First-principles data

Compound  Space group  Case  Functional  Remark  Result
the gas-phase reaction RuCp(SiH3)(CO)2 → RuCp(SiH3)(CO) + CO  -  -  a collision-limit estimate on ωB97M-V//PBE0-D3(BJ)  not checked against measurements  upper-limit estimate of log10(k∞ / s⁻¹) at T = 200 °C -1.1; upper-limit estimate of log10(k∞ / s⁻¹) at T = 300 °C 2.3; upper-limit estimate of log10(k∞ / s⁻¹) at T = 400 °C 4.7
a rearranged form of fluorinated β-Ga2O3(010), with terminal F and bridging F, after replacing 0.7 O per nm² by 2 F each  -  1.37 nm² cell  HSE06//r2SCAN+rVV10  -  surface-modification-induced change in vacuum level relative to the electrostatic potential at the slab center -0.04 eV
the aqueous oxidation of the Ge-Si bond of GeH(GeH3)2-SiH3 (a cluster model of SiGe) by HO2⁻  -  3 further explicit waters, etchant at 1 mol/L, multistep oxidation  LC-ωPBE-D3(BJ)/SMD//B3LYP-D4  this method missed its lab check; the change with temperature is unreliable; ωB97M-V's barriers for Ge and SiGe are far above those from measured etch rates  log₁₀(k_TST/s⁻¹) per bond (80 °C, [etchant] = 1 M) -2.0
monoclinic hafnium oxide  No. 14  F–H defect pair (F_i–H_i), charge 0, C1 symmetry, local vibrational mode: the 2nd highest of 2, a bend or wag of H across its bond to O  r2SCAN  -  mode kinetic energy fraction on the defect H 0.83; fraction of the mode's kinetic energy on one O atom 0.97 Å from the defect H atom 0.10
gas-phase reaction RuI3 → RuI2 + I  -  -  a collision-limit estimate on CCSD(T)//PBE0-D3(BJ) with Lindemann falloff  not checked against measurements; the program warned about an electronic state; spin-orbit coupling is treated only roughly  upper-limit log10 k (k in s⁻¹) at 300 °C with 100 Pa of N2 as bath gas -1.4
gas-phase reaction SiH2(NEt2)2 → SiH2(NEt2) + NEt2  -  -  r2SCAN-D4//PBE0-D3(BJ)  not checked against measurements  BDE_298 346.1 kJ mol⁻¹
Cu_W substitutional defect at the coincidence-site interface of tetragonal-phase WSi2(110) and Ti-terminated TiN(111)  -  one solute atom per 0.71 nm², matched at 4:9 surface cells, rotated by 0.2°, TiN strained by 1.2% and 0.4%  RPBE  the same calculation in r2SCAN missed its lab check; an idealized interface, with no sites tried inside the TiN; the conductor would break within itself first  Δ(2γ_int) per solute atom in the Rice-Wang model, solute on the TiN fracture surface (negative = embrittling) 0.39 eV
bare Ta(110) surface  -  S atom (in C2H5S; bonded to C, and to 4 Ta of the surface) of reacted EtSH (split into C2H5S (on Ta) and H (on Ta)), coverage 0.81 per nm²  r2SCAN+rVV10  other products may be lower  d_S-C 1.85 angstrom; shortest S–Ta bond length to the surface 2.42 angstrom; d_max(S–Ta) to the surface 2.75 angstrom; height relative to the topmost heavy atom of the surface before adsorption 1.6 angstrom
Au self-diffusion along the Σ11 (113)[1-10] symmetric tilt grain boundary in fcc Au  -  -  PBEsol  the same calculation in r2SCAN missed its lab check  v_Au migration energy, [1-10] direction 0.20 eV; v_Au migration energy, [33-2] direction 0.58 eV
tetragonal P42/nmc ZrO2 with La substituting 12.5% of the cation sites and charge-compensating vacancies on 3.12% of the O sites  -  stress-free, one quasi-random Zr28La4O62 cell  HSE06  not checked against measurements; the tetragonal cell is distorted, and is tetragonal only on average  average high-frequency dielectric constant ε∞ 4.63
Pb-substituted polar orthorhombic HfO2 with Pb on 9.38% of cation sites and 4.69% of the O sites vacant to compensate it  -  stress-free, one quasi-random Hf29Pb3O61 cell, uniform polarization reversal with the polar and spacer layers swapping roles  LDA  not checked against measurements  energy barrier to polarisation reversal, ΔEb 59.2 meV per formula unit; E_reversed − E_initial (dopants fixed in place) 51.2 meV per formula unit; Ps along c (ΔP/2) 44.4 μC/cm²
Hf on In's site near the interface of amorphous HfO2 on amorphous In2O3  -  3.0 Å into the amorphous In2O3 from interface 1  r2SCAN  one site in one model; the glass itself may hold the carrier; includes a wider rearrangement of the stack; the same calculation in HSE06 missed its lab check  trap energy ET − EV for the +3/+1 transition, with respect to the a-In2O3 valence band 0.21 eV
Cd adatom on substrate-free graphene with a nanopore of four missing atoms (one C and its three nearest neighbours)  -  -  HSE06+rVV10 on r2SCAN+rVV10 geometries  the same calculation in r2SCAN+rVV10 missed its lab check; the saddle is unconfirmed  ΔETS for atom permeation, referenced to the gas-phase atom 1.15 eV; energy at the through-sheet saddle point with respect to an adatom on the defect-free sheet 1.32 eV
gas-phase dissociative electron attachment e⁻ + APTES → CH3CH2OSi(OCH2CH3)CH2CH2CH2NH2⁻ + OEt  -  parent molecule: (3-aminopropyl)triethoxysilane  r2SCAN-D4//ωB97X-D3(BJ)  not checked against measurements; a structure keeps a stray imaginary mode  thermochemical onset at 0 K 3.69 eV
electron-induced cleavage of a free ZrF4(OH2) molecule into neutral ZrF4, the H2O⁺ fragment ion and 2 outgoing electrons  -  -  B2GP-PLYP-D3(BJ)//ωB97X-D3(BJ)  not checked against measurements  thermochemical onset at 0 K 13.20 eV
pristine Cu(111)  -  (ethylcyclopentadienyl)(pyrrolyl)ruthenium adsorbed, 0.88 nm² cell, gas at 10 Pa  transition-state theory on optB88-vdW//r2SCAN+rVV10  not checked against measurements; a lower, reacted state exists; crowded by its periodic images  log10 θeq of the intact molecule at 250 °C, neglecting reactions -0.5
amorphous In-Ga-Zn-O (In:Ga:Zn = 3:2:1)  -  O atom (bonded to 2 In, 1 Ga and 1 Zn; 2.60 Å from the defect) at an O vacancy holding one H (charge -1; as H on metal; the missing O was bonded to 3 In and 1 Ga; nearest metals Ga at 1.6 Å, In at 1.7 Å, In at 2.3 Å, In at 2.5 Å and Ga at 3.7 Å)  LAK on r2SCAN geometries  such values missed their lab check; a learned potential made the glass; it may ionize in a larger cell; metals trap two of the electrons, and in HSE06 such forms are almost never as stable as charge +1  nuclear quadrupole coupling constant C_Q of ¹⁷O -3.34 MHz
gaseous HfF2(OH)2⁺  -  doublet, cation of: difluorodihydroxohafnium  ωB97X-D3(BJ)  -  Hirshfeld charge q(Hf) 1.25 e; partial charge per F atom (Hirshfeld) -0.22 e; Hirshfeld partial charge of each hydroxide ligand 0.09 e; spin population (Hirshfeld) of the hafnium atom -0.03; spin population (Hirshfeld) of each fluorine atom 0.00; sum of the O and H Hirshfeld spin populations in each hydroxo ligand 0.51
Ge/Ti co-substituted Pca2₁ Hf0.5Zr0.5O2 (Ge on 6.25% of cation sites, Ti on 6.25% of cation sites)  -  stress-free, one quasi-random Hf14Zr14Ge2Ti2O64 cell  LDA  not checked against measurements  average high-frequency dielectric constant ε∞ 5.43
tetragonal (P42/nmc) HfO2 with Lu on 12.5% of the cation sites and Ta on 12.5% of the cation sites  -  stress-free, one quasi-random Hf24Lu4Ta4O64 cell  LDA  the same calculation in r2SCAN+rVV10 missed its lab check  average clamped static dielectric constant 36.6; minimum principal static dielectric constant (clamped, constant strain) 25.9; intermediate principal component of the static permittivity tensor (clamped) 40.7; highest principal static relative permittivity at constant strain 43.3
hydrogen-covered germanium (001) 2×1 surface  -  reaction SiCl2(g) + H* → SiHCl2* (insertion in a surface bond) at a surface Ge atom, 2.56 nm² cell  r2SCAN+rVV10  -  TS distance between the Si and Ge atoms that become bonded 2.43 angstrom; TS distance between the Si and H atoms that become bonded 1.64 angstrom; TS bond length of the Ge–H bond that is cleaved 1.99 angstrom; lower bound on ν_imag at the transition state 413 cm⁻¹
the reaction Rh(C2H4)2(acac)(g) + 8 N2O(g) → Rh(s) + 2 C2H4(g) + 5 CO2(g) + 7/2 H2(g) + 8 N2(g)  -  acac: acetylacetonate  ωB97M-V with measured sublimation enthalpies  this method missed its lab check  ΔH_rxn(298 K) -23.89 eV
Pca2_1 Hf0.5Zr0.5O2 (101) slab in vacuum (8 cation layers)  -  polar axis c, Hf and Zr in alternate planes, with 5 H2O taken up on each face per 37 Å² cell  r2SCAN+rVV10  not checked against measurements  effective coordination number (ECoN) of cation layer 7 from the positive polar face 6.7; effective coordination number (ECoN) of cation layer 8 from the positive polar face 6.6
gaseous CF3CN  -  name: trifluoroacetonitrile  PBE0-D3(BJ)//ωB97X-D3(BJ)  this method's mean absolute error is over its lab check's limit  EA_ad 0.16 eV
gas-phase reaction HfCl4 + cyclo[CH2SiH2CH2SiH2] → Hf(CH2SiH2CH2SiH2Cl)Cl3  -  second reactant: a molecular model of a carbosilane ring of two Si; surface modeled: a low-k organosilicate  ωB97M-V//ωB97X-D3(BJ)  another of the model's groups binds in the highest saddle, which may lie too low  Eckart-barrier tunneling enhancement factor at the highest saddle point at 100 °C 1; Eckart-barrier tunneling enhancement factor at the highest saddle point at 200 °C 1; Eckart-barrier tunneling enhancement factor at the highest saddle point at 300 °C 1; Eckart-barrier tunneling enhancement factor at the highest saddle point at 400 °C 1
Si0.5Ge0.5(100)-(2×1), with one H on each dimer atom  -  etch step (*Si)GeH3 + *Si-H → *Si + *Si + GeH4(g) (GeH4 leaving, with a neighbour's H; once the site has reacted with 2 H2), at the Ge that starts bonded to H at 1.53, H at 1.53, H at 1.54 and Si at 2.39 Å, whose 2.39 Å bond breaks, 1.22 nm² cell  RPBE//r2SCAN+rVV10  r2SCAN+rVV10 missed its lab check on barriers; one random arrangement of the alloy  Ea 1.88 eV
α-Al2O3(0001) slab with a fluorinated surface holding 15.3 F per nm²  -  reaction AlBr2* + F* + SiBr4(g) → AlBr3* + SiFBr3(g) at a top Al atom (originally bonded to 3 O and 3 F), 1.37 nm² cell  r2SCAN+rVV10  not checked against measurements; a state may be metastable  ligand uptake energy (negative = exothermic) 0.72 eV
MeSH adsorbed on hydroxylated monoclinic ZrO2(-111), with 4.5 bridging OH per nm²  -  coverage 0.75 per nm², intact  r2SCAN+rVV10  not checked against measurements; at best metastable, as a reacted form is lower in r2SCAN+rVV10  adsorption energy (negative if bound) -0.88 eV
Si–C bond cleavage in the SiC or SiCO cluster model Si(OH)3-CH2SiH3 by F⁻ in aqueous solution  -  no further explicit waters, etchant at 1 mol/L, associative path  r2SCAN-D4/SMD//B3LYP-D4  this method missed its lab check; with so few waters the separated reactants lie too high, so the etchant seems too reactive  G(reactant complex) − G(separated reactants) at 25 °C -44.8 kJ mol⁻¹; Gibbs free energy of the first transition state (Si-F bond formation) relative to the separated reactants at 25 °C -17.2 kJ mol⁻¹; relative Gibbs energy of the intermediate adduct (25 °C, separated reactants taken as zero) -38.6 kJ mol⁻¹; G_rel(TS2) at 25 °C (Si–C bond rupture and H transfer, separated reactants = 0) 37.4 kJ mol⁻¹; Gibbs free energy of the product complex relative to the separated reactants at 25 °C -117.7 kJ mol⁻¹
α-cristobalite SiO2(101) slab with single (Q3) silanols at a coverage of 4.9 nm⁻²  -  N atom (in a molecule with no bond to the surface; bonded to 3 C; accepting an H bond from O) of intact adsorbed NEt3, coverage 0.61 per nm²  r2SCAN ΔSCF on r2SCAN+rVV10 geometries  its lab check passed, but had no case like this  N 1s binding energy (referenced to the vacuum level of the adsorbate-free surface, calibrated to one measured line) 405.17 eV
borosilicate glass with an atomic ratio B:Si = 4:15 (modeled as Si30B8O72)  -  one H2 molecule, at one cell's bottleneck, in a ring of 8 Si, 2 B and 10 O atoms, centred 2.05 Å from the nearest atom of the undisturbed glass, closest contact H to O 2.27 Å  r2SCAN+rVV10  not checked against measurements; the glass is a bond-switching model  bottleneck energy of the easiest permeation path through the glass, relative to the permeant in vacuum 0.43 eV; migration energy Em (deepest site to the peak of the lowest-barrier path across the glass) 0.57 eV; ZPE correction to the permeation barrier 0.11 eV
a-SiO2/1L-MoS2 heterostructure  -  O atom (bonded to 2 Si at 1.63 to 1.64 Å with an angle of 118°; 1.8 Å into the amorphous SiO2 from the interface) in a stack  HSE06 on HSE06+D3(BJ) geometries  one small model of the interface  IAO-derived net atomic charge q(O) in the ground state -0.93 e